ZnPtPd2 [P4/mmm] | HSE06 (remark: doubtful: it includes the strain energy of another functional's geometry) | E_form: -0.41 eV atom⁻¹
MgCd2STe2 [C2] | r2SCAN0 (remark: doubtful) | volume per atom: 27.4 Å^3/atom
ZnCdGeSe4 [I-4] | LDA | calculated electronic band gap: 1.29 eV
SrRh2P2 [I4/mmm] | GGA-PBEsol | calculated electronic band gap: 0.00 eV
InGa2P2As [I-4m2], at a pressure of 0.5 GPa | GGA-PBEsol | softest optical mode frequency at q = 0 (negative if unstable): 69.22 1/cm | mean κ_lat (T = 300 K): 32.28 W/m·K | κL perpendicular to c at room temperature: 34.83 W/m·K | κl,avg (300 K, no isotope scattering): 32.81 W/m·K
Y2Ga2AlN5 [R-3m] | LDA | calculated electronic band gap: 0.82 eV
Zn2Al [C2/m], using the Au2Al cell parameters | r²SCAN | softest optical mode frequency at q = 0 (negative if unstable): 45.44 1/cm
PdNiAuIn [Pmmm], -3% biaxial (001) strain at constant perpendicular cell length | rev-vdW-DF2 (remark: doubtful) | Fermi velocity averaged over the Fermi surface: 4.401 10⁵ m/s